crystal; symmetry; functional; first-stage gravimetric Si uptake capacity [%]
Ti3La2O9; P4/mmm, No. 123; r²SCAN; 3.5